Calculated properties

FeCl4 (Cmmm), neutral Fe interstitial, 30-atom cell, Cl-rich
functional: optB88-vdW
remark: doubtful: it includes the strain energy of another functional's geometry
defect formation enthalpy ΔHf: 0.8 eV

AlFe2Ti (Fm-3m), neutral Al monovacancy (V_Al), 32-atom cell, chemical potentials of the pure elements
functional: r²SCAN
remark: doubtful: it includes the strain energy of another functional's geometry
defect formation enthalpy ΔHf: 3.6 eV

RuNa2F6 (P-31m), neutral F monovacancy (V_F), 27-atom cell, chemical potentials of the pure elements
functional: SevenNet-0 (machine-learned potential)
defect formation enthalpy ΔHf: 3.3 eV

RhHfGe (P31m), neutral Rh-on-Hf antisite (Rh_Hf), 27-atom cell, chemical potentials of the pure elements
functional: r²SCAN
defect formation enthalpy ΔHf: 1.4 eV